* Al1 B1 In2 N4 [Cm]: HSE06@PBE computed min. direct gap 1.792 eV
* Au3 Mn2 Ni3 [P$\bar{4}$m2]: DFT-PBEsol ΔH$_{f}$ -0.04 eV atom⁻¹
* Ba1 C2 Cl2 N2 Pb1 S2 [Pm], -2.4% uniaxial strain along [010]: WC CBM effective mass 0.84 m_0
* Mo2 Re1 S8 W1 [P$\bar{6}$m2]: PBE+D3(BJ) V/N 17.2 Å³/atom
* Sr2TiFeO6 [Fm-3m], +3% uniaxial strain along [110]: DFT-r2SCAN stress along the uniaxial loading direction (positive for tension) 3.906 GPa
* monoclinic HfO$_{2}$, +3% biaxial strain in the (001) plane: GW (G0W0 from PBE) computed E$_{g}$ 5.51 eV; vs experiment: unstrained HfO2 (monoclinic, P21/c): band gap = 5.8 eV
* Co4 Mo1 Ti1 [F$\bar{4}$3m]: DFT (LDA) (remark: doubtful: it includes the strain energy of another functional's geometry) ΔH$_{f}$ -0.20 eV atom⁻¹
* Al3 Ga1 In2 N6 [Cm], +2.4% uniaxial strain along [100], other dimensions held: DFT-PBEsol average distance from each atom to its closest neighbor 1.954 Å, shortest N–neighbor distance in the first coordination shell 1.894 Å, longest N bond length in the first coordination shell 2.181 Å
* cubic Laves phase LuAl2 [Fd-3m]: DFT-PBE lowest optical phonon frequency at Γ (imaginary shown as negative) 109.3 cm-1
* Ba2 O6 Ti1 Zr1 [Fm$\bar{3}$m]: DFT-r2SCAN V/N 13.8 Å³/atom
* O5 Sb1 Ta1 [P2/m]: MS2 hole eff. mass (directional harmonic avg.) 1.593 m_0
* AlAgTe2 [P-421m]: DFT-r2SCAN ΔH$_{f}$ -0.22 eV atom⁻¹